With HSEsol, we obtain for Ba₂PbSiSe₆ (space group C2) (remark: doubtful: the cell and its end members may not have kept one structure) a mixing enthalpy with respect to C2/m BaSiSe₃ and C2/m BaPbSe₃ of 41.70 meV per atom.